Calculated properties

| Compound | Space group | experiment | Functional | Remark | Result |
|---|---|---|---|---|---|
| orthorhombic CsCdAuS2 | Cmme | - | r2SCAN+rVV10 | - | me* along b 0.32 mₑ; effective electron mass in the a direction 0.47 mₑ; c-axis electron effective mass 0.50 mₑ |
| orthorhombic SrCaRh2In4 | Amm2 | - | r²SCAN | - | bulk elastic modulus 63 GPa |
| CsNpWO6 | Imma | - | HSE | - | calculated bandgap 2.08 eV |
| Hf9Ni11 | I4/m | - | r²SCAN | - | minimum hafnium–nickel bond distance d_min 2.59 Å |
| Sr3Cu2Ga7 | R-3m | - | r²SCAN | - | n(Cu 3d) per atom summed over filled states 9.7; copper 3d band centre (filled states only, Fermi level at zero) -3.29 eV; n(Ga 4s) per atom summed over filled states 1.2; gallium 4s band centre (filled states only, Fermi level at zero) -6.07 eV; n(Ga 4p) per atom summed over filled states 2.5; gallium 4p band centre (filled states only, Fermi level at zero) -2.80 eV |
| hexagonal U2OsAl3 | P63/mmc | density = 11.65 g/cm³ (MgZn2 type (C14), X-ray density) | r²SCAN | - | G 71.5 GPa; Young's modulus (Y) 177 GPa; Poisson's coefficient ν 0.24; density 11 g cm⁻³; B 111 GPa; AU 0.16 |
| Pd2S3 | Cmcm | - | r2SCAN+rVV10 | - | second-order elastic constant C44 5.2 GPa; second-order elastic constant C55 44.4 GPa; second-order elastic constant C66 17.8 GPa |
| monoclinic BaCa5Te6 | C2/m | - | r2SCAN+rVV10 | - | G 24.8 GPa; Young's modulus (Y) 61.6 GPa; Poisson's coefficient ν 0.24; density 4.51 g cm⁻³; B 39.6 GPa; AU 0.73 |
| monoclinic Ag5Si2S7 | Cc | - | r²SCAN | metallic, and in good metals electrons carry most of the heat | K/G 5.25; longitudinal wave velocity 3.83 km/s; transverse elastic wave velocity vt 1.49 km/s; average sound speed v_avg 1.69 km/s; ΘD 182 K; amorphous limit of the lattice thermal conductivity 0.49 W m-1 K-1 |
| orthorhombic Pr3Zn11 | Immm | - | r²SCAN | - | shortest Zn–Zn bond length 2.50 Å; minimum praseodymium–zinc bond distance d_min 3.07 Å |
| monoclinic HfZrTiNi4As4 | Pm | - | r²SCAN | - | minimum nickel–arsenic bond distance d_min 2.36 Å; minimum titanium–arsenic bond distance d_min 2.49 Å; minimum hafnium–nickel bond distance d_min 2.70 Å; minimum zirconium–arsenic bond distance d_min 2.72 Å |
| monoclinic LaTiF7 | P21/c | - | r²SCAN | - | me* along b 14 mₑ; me* (2° from [001]) 41 mₑ |
| C12N2F10 | C2/c | - | r2SCAN+rVV10 | - | electron effective mass at 4° from [10−1] 0.90 mₑ; me* along b 12 mₑ; electron effective mass at 30° from c* 12 mₑ |
| C4H12N2O13Sr2 | P-1 | - | r2SCAN+rVV10 shifted to the HSE06 gap | - | refractive index n at 24° from [100] (λ = 589 nm) 1.54; index of refraction at 589 nm for light polarized almost perpendicular to the ac-plane 1.57; n (λ = 589 nm, E at 26° to c) 1.59 |
| orthorhombic AgCuRuO4 | Imma | - | r²SCAN | - | K/G 4.47; longitudinal wave velocity 5.05 km/s; transverse elastic wave velocity vt 2.10 km/s; average sound speed v_avg 2.37 km/s; ΘD 308 K; amorphous limit of the lattice thermal conductivity 0.98 W m-1 K-1 |
| LiSiBS4 | I-4 | - | r2SCAN+SOC | - | SOC-induced valence-band spin splitting 0.00 meV; VB spin-splitting coefficient α 0.08 eV Å; spin-orbit-induced spin splitting in the conduction band 0.00 meV |
| monoclinic Ba2PtAmO6 | C2/m | - | r²SCAN | - | effective density of states in the valence band at room temperature 1.5e+20 per cm³; separation of the two highest valence bands in the VBM spin channel 0.06 eV; E_VBM − E_VBM(opposite spin) 0.06 eV |
| SrLaN2 | C2/m | - | r²SCAN | - | spin polarization at EF -99 % |
| orthorhombic Mg5In6Sn | Immm | - | r²SCAN | - | minimum magnesium–indium bond distance d_min 3.11 Å; minimum magnesium–tin bond distance d_min 3.15 Å |
| orthorhombic Sr3Mg9Ag2 | Immm | - | r²SCAN | - | Re(ε) at 633 nm -13; imaginary permittivity ε″ at 633 nm 8.2 |
| La3UO6Cl3 | P63/m | - | r²SCAN | - | electron DOS mass mde 5.8 mₑ; conduction band effective density of states Nc at room temperature 3.5e+20 per cm³; energy offset of the second conduction band from the first 0.00 eV; hole mass 1.8 mₑ; density of states effective mass of holes 1.6 mₑ; effective density of states in the valence band at room temperature 5e+19 per cm³ |
| orthorhombic BaAg2AsSe4 | I222 | - | r2SCAN+rVV10 | - | bulk elastic modulus 39 GPa |
| rhombohedral Ag6ZnGa8 | R-3 | - | r²SCAN | - | second-order elastic constant C15 2.5 GPa |
| monoclinic Na2BeB2O5 | C2/c | - | r²SCAN | - | electron effective mass along [101] 0.46 mₑ; electron effective mass at 24° from [10−1] 0.58 mₑ; me* along b 0.70 mₑ |